Calculated properties

## CuAu-I ordered GaInAs₂, pair made of a sulfur-on-arsenic substitution and a missing gallium atom (S_As–v_Ga), In and Ga in alternate (001) planes (the real alloy is mostly random), charge -2, atom: S with 1 Ga at 2.35 Å and 2 In at 2.56 Å, part of the defect
r²SCAN results
ground-state q_Bader(S): -0.84 e

## MoSi₂ (I4/mmm, No. 139), sulfur hopping between interstitial positions, at the highest saddle for diffusion in three dimensions, S next to 4 Si and 4 Mo
r²SCAN results
q_Bader(S): -1.93 e
QTAIM atomic basin volume of S: 16.6 Å^3

## one sulfur atom introduced into the amorphous TaN structure, in one cell, at the most stable site, with nearby atoms Ta 2.49, Ta 2.56, Ta 2.56, Ta 2.57, Ta 2.58, N 2.84, N 2.86, Ta 3.13 Å away
r²SCAN results
remark: a most stable site has a host atom moved to another place, and a lower one may have been missed; a learned potential made the glass
partial charge on sulfur from Bader analysis: -1.14 e
estimated sulfur partial volume v_S: 10.7 Å^3
largest displacement of any host atom (here N): 2.81 Å

## wurtzite AlN (P63mc), C on N's site next to S on N's site, charge 0, atom: S with 4 Al at 2.20 to 2.23 Å, part of the defect
r²SCAN results
ground-state q_Bader(S): -1.69 e

## Al₃Ni₂ (P-3m1, No. 164), S at a vacancy trap on the Al sublattice, the lowest of the inequivalent Al sites, S next to 5 Ni and 6 Al
r²SCAN results
q_Bader(S): -0.90 e
QTAIM atomic basin volume of S: 19.1 Å^3